Computed values

crystal; space group; case; method; result; experimental value
rock-salt TaC; Fm-3m; -; Ziman's formula (on r2SCAN's electron-phonon coupling, with PBEsol's spin-orbit correction); rise of the phonon-limited resistivity with temperature at 300 K in r2SCAN, with any correction for spin-orbit coupling 0.386 % per K; -
CuInSeS; I212121; temperature: 300; Boltzmann equation in PET-MAD, on a structure that the potential relaxed and DFT didn't; "share of the lattice thermal conductivity that is tunnelling between modes at 300 K by the Boltzmann equation in a learned potential 2.02 %; share of the heat-carrying phonons' scattering that is by four-phonon collisions at 300 K by the Boltzmann equation in a learned potential 16.8 %; free path beyond which half of the heat is carried at 300 K by the Boltzmann equation in a learned potential 159.8 nm; lattice thermal conductivity along a at 300 K by the Boltzmann equation in a learned potential 5.24 W/(m K); lattice thermal conductivity along b at 300 K by the Boltzmann equation in a learned potential 5.24 W/(m K); lattice thermal conductivity along c at 300 K by the Boltzmann equation in a learned potential 5.13 W/(m K)"; -
rhombohedral Sc2SeSi; R-3m, No. 166; -; DFT (r2SCAN); net moment 0.00 μB/atom; -
Ga2SbP; P-4m2; -; HSEsol, of the electrons alone, at long wavelengths; "birefringence 0.044; refractive index 3.382"; -
InSe; P63mc; -; r2SCAN+rVV10; net moment 0.00 μB/atom; -
Hg2SiO4; Pnma; -; HSE06, of the electrons alone, at long wavelengths; "birefringence 0.126; refractive index 1.902"; Hg2SiO4 (phase not stated): refractive index = 1.89 (at 589 nm, middle principal value)
tetragonal AgIn3P2Te2; P-4m2, No. 115; -; DFT (r2SCAN); "shear modulus 21 GPa; Young's modulus 55 GPa"; -
rhombohedral P3Y4(01-18) surface; R-3m, No. 166; -; DFT (r2SCAN); surface energy 0.84 J/m2; -